r2SCAN run on CuZn15 (P-6m2) finished: mean Bader atomic volume of copper = 13.5 Å3, mean Bader atomic volume of zinc = 13.8 Å3
r2SCAN run on Nb6SnBi (Pm-3) finished: mean Bader atomic volume of niobium = 17.5 Å3, mean Bader atomic volume of tin = 22.1 Å3, mean Bader atomic volume of bismuth = 24.2 Å3
r2SCAN run on Sr2PdSn6 (Amm2) finished: mean Bader atomic volume of strontium = 20.5 Å3, mean Bader atomic volume of palladium = 24.2 Å3, mean Bader atomic volume of tin = 32.5 Å3
r2SCAN run on Ba3Mg7In4 (C2/m) finished: mean Bader atomic volume of barium = 30.2 Å3, mean Bader atomic volume of magnesium = 15.2 Å3, mean Bader atomic volume of indium = 54.6 Å3
r2SCAN run on Y3Sc4Rh4 (Immm) finished: mean Bader atomic volume of yttrium = 16.6 Å3, mean Bader atomic volume of scandium = 12.8 Å3, mean Bader atomic volume of rhodium = 33.6 Å3
r2SCAN run on Hf3Rh2Sn3 (P-62m) finished: mean Bader atomic volume of hafnium = 14.4 Å3, mean Bader atomic volume of rhodium = 21.2 Å3, mean Bader atomic volume of tin = 24.2 Å3
r²SCAN+rVV10 run on NaBiCd2Cl8 (P2/m) finished: mean Bader atomic volume of sodium = 8.8 Å3, mean Bader atomic volume of bismuth = 20.3 Å3, mean Bader atomic volume of cadmium = 16.1 Å3, mean Bader atomic volume of chlorine = 30.9 Å3
r2SCAN run on Mg6In2Ga (P-62m) finished: mean Bader atomic volume of magnesium = 8.3 Å3, mean Bader atomic volume of indium = 49.9 Å3, mean Bader atomic volume of gallium = 45.9 Å3
r²SCAN+rVV10 run on AgMg2AlSe4 (I-42m) finished: mean Bader atomic volume of silver = 24.0 Å3, mean Bader atomic volume of magnesium = 6.8 Å3, mean Bader atomic volume of aluminum = 6.2 Å3, mean Bader atomic volume of selenium = 39.4 Å3
r2SCAN run on filled skutterudite LaPt4Ge12 finished: mean Bader atomic volume of lanthanum = 22.4 Å3, mean Bader atomic volume of platinum = 22.1 Å3, mean Bader atomic volume of germanium = 17.8 Å3
r²SCAN+rVV10 run on La2NiSe (Cmcm) finished: mean Bader atomic volume of lanthanum = 24.2 Å3, mean Bader atomic volume of nickel = 23.7 Å3, mean Bader atomic volume of selenium = 31.2 Å3
r2SCAN run on Co5PdS8 (F-43m) finished: mean Bader atomic volume of cobalt = 9.8 Å3, mean Bader atomic volume of palladium = 18.8 Å3, mean Bader atomic volume of sulfur = 18.2 Å3
r2SCAN run on LaZn7Al5 (Imm2) finished: mean Bader atomic volume of lanthanum = 22.1 Å3, mean Bader atomic volume of zinc = 18.0 Å3, mean Bader atomic volume of aluminum = 14.2 Å3
r²SCAN+rVV10 run on K2Cd(SeCN)4·2H2O (C2/c) finished: mean Bader atomic volume of potassium = 21.0 Å3, mean Bader atomic volume of cadmium = 19.4 Å3, mean Bader atomic volume of carbon = 11.8 Å3, mean Bader atomic volume of oxygen = 19.4 Å3, mean Bader atomic volume of nitrogen = 22.7 Å3, mean Bader atomic volume of hydrogen = 2.2 Å3
r2SCAN run on NiMo3S4 (P-1) finished: mean Bader atomic volume of nickel = 12.5 Å3, mean Bader atomic volume of molybdenum = 13.1 Å3, mean Bader atomic volume of sulfur = 20.5 Å3
r2SCAN run on Sc2Fe2CP2 (C2/m) finished: mean Bader atomic volume of scandium = 10.3 Å3, mean Bader atomic volume of iron = 10.9 Å3, mean Bader atomic volume of carbon = 12.4 Å3, mean Bader atomic volume of phosphorus = 18.5 Å3
r2SCAN run on Ag4Te3S8 (R-3m) finished: mean Bader atomic volume of silver = 20.6 Å3, mean Bader atomic volume of tellurium = 20.2 Å3, mean Bader atomic volume of sulfur = 25.7 Å3
r2SCAN run on Mg2RhAg (P4/mmm) finished: mean Bader atomic volume of magnesium = 5.6 Å3, mean Bader atomic volume of rhodium = 27.4 Å3, mean Bader atomic volume of silver = 26.5 Å3
r²SCAN+U run on YCd2NpO6 (R3) finished: mean Bader atomic volume of yttrium = 12.4 Å3, mean Bader atomic volume of cadmium = 15.4 Å3, mean Bader atomic volume of neptunium = 15.0 Å3, mean Bader atomic volume of oxygen = 14.1 Å3
r²SCAN+U run on CsCe(CO3)2 (C2/c) finished: mean Bader atomic volume of cesium = 34.0 Å3, mean Bader atomic volume of cerium = 18.0 Å3, mean Bader atomic volume of carbon = 3.2 Å3, mean Bader atomic volume of oxygen = 16.2 Å3
r²SCAN+rVV10 run on Rb2BaNpS4 (P2/m) finished: mean Bader atomic volume of rubidium = 29.3 Å3, mean Bader atomic volume of barium = 26.9 Å3, mean Bader atomic volume of neptunium = 20.2 Å3, mean Bader atomic volume of sulfur = 35.1 Å3
r²SCAN+rVV10 run on C4H2N2O2STl2 (P21/c) finished: mean Bader atomic volume of thallium = 28.4 Å3, mean Bader atomic volume of carbon = 7.6 Å3, mean Bader atomic volume of oxygen = 15.5 Å3, mean Bader atomic volume of nitrogen = 13.7 Å3, mean Bader atomic volume of hydrogen = 4.2 Å3, mean Bader atomic volume of sulfur = 24.8 Å3
r2SCAN run on Ca2Ni4SiP3 (P4mm) finished: mean Bader atomic volume of calcium = 12.0 Å3, mean Bader atomic volume of nickel = 12.6 Å3, mean Bader atomic volume of silicon = 14.8 Å3, mean Bader atomic volume of phosphorus = 18.0 Å3
r2SCAN run on Rb4B9Se9 (P-1) finished: mean Bader atomic volume of rubidium = 30.9 Å3, mean Bader atomic volume of boron = 7.4 Å3, mean Bader atomic volume of selenium = 39.1 Å3